| formula | symmetry | case | theory | root-mean-square displacement of atoms from their ideal lattice positions [Å] | largest principal strain against the perfect crystal at equal volume (in any cell, uncertain by up to 2 points) [%] |
|---|---|---|---|---|---|
| CoSi | P213 | randomly placed P atoms on Si sites, 12.0 per 100 lattice sites, or 24% of the Si sites | GGA-PBEsol | 0.05 | 0.2 |